[r2SCANh] ZnMg2Te3 (space group Cc): optical dielectric constant = 5.56, lowest zone-centre optical mode frequency = 43 cm⁻¹, highest zone-centre phonon wavenumber with the longitudinal-optical (LO) correction = 285 cm⁻¹
[r²SCAN] Rh3Ni8 (space group C2/m), (113)-oriented surface: workfunction = 4.90 eV